With r2SCAN+DMFT at 600 K with no U on the anions, paramagnetic, from the conductivity under 0.5 eV, we obtain for Ti₃NbN₄ in Pm3̄m, #221 a ħω_p (DMFT, σ(ω) integrated from 0 to 0.5 eV) of 7.87 eV.
With r2SCAN+DMFT at 600 K with a fixed double counting, paramagnetic, from the conductivity under 0.5 eV, we obtain for Zr₂Fe₃Ir in R3̄m, #166 a ħω_p (DMFT, σ(ω) integrated from 0 to 0.5 eV) of 4.36 eV.
Calculations on KFe2As2 in I4/mmm with r2SCAN+DMFT at 600 K with no U on the anions and a fixed double counting, paramagnetic, from the conductivity under 0.5 eV (remark: as a metal, which may be false) yield a ħω_p (DMFT, σ(ω) integrated from 0 to 0.5 eV) of 2.40 eV.
With r2SCAN+DMFT at 600 K with a fixed double counting, paramagnetic, from the conductivity under 0.5 eV, we obtain for SmFe₂Ge₂ in I4/mmm, #139 a ħω_p (DMFT, σ(ω) integrated from 0 to 0.5 eV) of 3.31 eV.
Calculations on FeCo3 in Fm-3m with r2SCAN+DMFT at 600 K with a fixed double counting, paramagnetic, from the conductivity under 0.5 eV yield a ħω_p (DMFT, σ(ω) integrated from 0 to 0.5 eV) of 5.72 eV.
Calculations on Ti₈C₂N₃ in C2/m, #12 with r2SCAN+DMFT at 600 K with no U on the anions, paramagnetic, from the conductivity under 0.5 eV yield a ħω_p (DMFT, σ(ω) integrated from 0 to 0.5 eV) of 3.68 eV.
With r2SCAN+DMFT at 600 K with no U on the anions, paramagnetic, from the conductivity under 0.5 eV, we obtain for TiTaN in P4/nmm (double counting: following, bands: r2scan, kelvin: 600, wavelength: 5000) a ħω_p (DMFT, σ(ω) integrated from 0 to 0.5 eV) of 4.48 eV.
Calculations on SmCo9Si4 in I4/mcm with r2SCAN+DMFT at 600 K with a fixed double counting, paramagnetic, from the conductivity under 0.5 eV yield a ħω_p (DMFT, σ(ω) integrated from 0 to 0.5 eV) of 4.20 eV.
With r2SCAN+DMFT at 600 K with a fixed double counting, paramagnetic, from the conductivity under 0.5 eV, we obtain for Mn₂FeGa in Imm2, #44 a ħω_p (DMFT, σ(ω) integrated from 0 to 0.5 eV) of 3.86 eV.
Calculations on HfMoN in P4/nmm, #129 with r2SCAN+DMFT at 600 K with no U on the anions, paramagnetic, from the conductivity under 0.5 eV yield a ħω_p (DMFT, σ(ω) integrated from 0 to 0.5 eV) of 4.92 eV.
With r2SCAN+DMFT at 600 K with no U on the anions, paramagnetic, from the conductivity under 0.5 eV, we obtain for ScTi₄N₄ in I4/m, #87 (double counting: following, bands: r2scan, kelvin: 600, wavelength: 633) a ħω_p (DMFT, σ(ω) integrated from 0 to 0.5 eV) of 4.37 eV.
With r2SCAN+DMFT at 600 K with a fixed double counting, paramagnetic, from the conductivity under 0.5 eV, we obtain for HoMgFe₂Co₂ in Imm2, #44 (double counting: fixed, bands: r2scan, kelvin: 600, wavelength: 5000) a ħω_p (DMFT, σ(ω) integrated from 0 to 0.5 eV) of 4.40 eV.
With r2SCAN+DMFT at 600 K with a fixed double counting, paramagnetic, from the conductivity under 0.5 eV, we obtain for Mn3Si in Pm-3n a ħω_p (DMFT, σ(ω) integrated from 0 to 0.5 eV) of 4.49 eV.
Calculations on HoFe₂Ge₂ in I4/mmm, #139 with r2SCAN+DMFT at 600 K with a fixed double counting, paramagnetic, from the conductivity under 0.5 eV yield a ħω_p (DMFT, σ(ω) integrated from 0 to 0.5 eV) of 3.39 eV.
Calculations on ScMnSi in P6̄2m, #189 with r2SCAN+DMFT at 600 K with a fixed double counting, paramagnetic, from the conductivity under 0.5 eV yield a ħω_p (DMFT, σ(ω) integrated from 0 to 0.5 eV) of 3.20 eV.
With r2SCAN+DMFT at 600 K with no U on the anions, paramagnetic, from the conductivity under 0.5 eV, we obtain for Ti₃ON in R3c, #161 a ħω_p (DMFT, σ(ω) integrated from 0 to 0.5 eV) of 3.47 eV.
Calculations on Ti₄ZnN₂ in Cmcm, #63 with r2SCAN+DMFT at 600 K with no U on the anions, paramagnetic, from the conductivity under 0.5 eV yield a ħω_p (DMFT, σ(ω) integrated from 0 to 0.5 eV) of 3.57 eV.
Calculations on Fe4Ni15Ge in P4/mmm with r2SCAN+DMFT at 600 K with a fixed double counting, paramagnetic, from the conductivity under 0.5 eV yield a ħω_p (DMFT, σ(ω) integrated from 0 to 0.5 eV) of 4.88 eV.
With r2SCAN+DMFT at 600 K with J = 0.3 eV and a fixed double counting, paramagnetic, from the conductivity under 0.5 eV, we obtain for Mn₄Fe₂Ga₃ in P3̄m1, #164 (j: 0.3, double counting: fixed, bands: r2scan, kelvin: 600, wavelength: 5000) a ħω_p (DMFT, σ(ω) integrated from 0 to 0.5 eV) of 4.30 eV.
With r2SCAN+DMFT at 600 K with a fixed double counting, paramagnetic, from the conductivity under 0.5 eV, we obtain for Sc₃Fe₇B₂ in R3̄m, #166 a ħω_p (DMFT, σ(ω) integrated from 0 to 0.5 eV) of 4.43 eV.
Calculations on Mn6Fe7 in R-3m with r2SCAN+DMFT at 600 K with a fixed double counting, paramagnetic, from the conductivity under 0.5 eV yield a ħω_p (DMFT, σ(ω) integrated from 0 to 0.5 eV) of 4.49 eV.
With PBEsol+DMFT at 600 K with no U on the anions, paramagnetic, from the conductivity under 0.5 eV, we obtain for Bi₂FeO₆ in P321, #150 a ħω_p (DMFT, σ(ω) integrated from 0 to 0.5 eV) of 1.77 eV.
With r2SCAN+DMFT at 600 K with a fixed double counting, paramagnetic, from the conductivity under 0.5 eV, we obtain for MnCo3Ge2 in P-3m1 a ħω_p (DMFT, σ(ω) integrated from 0 to 0.5 eV) of 3.63 eV.
With r2SCAN+DMFT at 600 K with no U on the anions, paramagnetic, from the conductivity under 0.5 eV, we obtain for O3-NaTiO₂ a ħω_p (DMFT, σ(ω) integrated from 0 to 0.5 eV) of 2.84 eV.
With r2SCAN+DMFT at 600 K with J = 1 eV and a fixed double counting, paramagnetic, from the conductivity under 0.5 eV, we obtain for TiFe₇ in Im3̄m, #229 (j: 1.0, double counting: fixed, bands: r2scan, kelvin: 600, wavelength: 5000) a ħω_p (DMFT, σ(ω) integrated from 0 to 0.5 eV) of 4.77 eV.
With r2SCAN+DMFT at 600 K with no U on the anions, paramagnetic, from the conductivity under 0.5 eV, we obtain for SnV₂O₆ in P3̄1m, #162 a ħω_p (DMFT, σ(ω) integrated from 0 to 0.5 eV) of 2.60 eV.
With r2SCAN+DMFT at 600 K with a fixed double counting, paramagnetic, from the conductivity under 0.5 eV, we obtain for Dy₂Cr₂Fe₁₂Al₃ in R3̄m, #166 a ħω_p (DMFT, σ(ω) integrated from 0 to 0.5 eV) of 3.80 eV.
Calculations on ordered Mg₀.₅Zn₀.₅Co₂ in F4̄3m, #216 (double counting: fixed, bands: r2scan, kelvin: 600, wavelength: 5000) with r2SCAN+DMFT at 600 K with a fixed double counting, paramagnetic, from the conductivity under 0.5 eV yield a ħω_p (DMFT, σ(ω) integrated from 0 to 0.5 eV) of 5.05 eV.
With r2SCAN+DMFT at 600 K with no U on the anions and a fixed double counting, paramagnetic, from the conductivity under 0.5 eV, we obtain for Heusler Ni2MnSb in Fm-3m a ħω_p (DMFT, σ(ω) integrated from 0 to 0.5 eV) of 3.82 eV.
With r2SCAN+DMFT at 600 K with J = 0.1 eV and a fixed double counting, paramagnetic, from the conductivity under 0.5 eV, we obtain for Fe₃Ni₁₃ in P6̄m2, #187 (j: 0.1, double counting: fixed, bands: r2scan, kelvin: 600, wavelength: 5000) a ħω_p (DMFT, σ(ω) integrated from 0 to 0.5 eV) of 5.66 eV.
Calculations on VCo in Pm3̄m, #221 (u: 0.0, j: 0.0, double counting: fixed, kelvin: 600, wavelength: 248) with r2SCAN+DMFT at 600 K with U = 0 eV, J = 0 eV and a fixed double counting, paramagnetic, from the conductivity under 0.5 eV yield a ħω_p (DMFT, σ(ω) integrated from 0 to 0.5 eV) of 6.58 eV.
With r2SCAN+DMFT at 600 K with a fixed double counting, paramagnetic, from the conductivity under 0.5 eV, we obtain for Y₂FeAl₃ in R3̄m, #166 a ħω_p (DMFT, σ(ω) integrated from 0 to 0.5 eV) of 3.92 eV.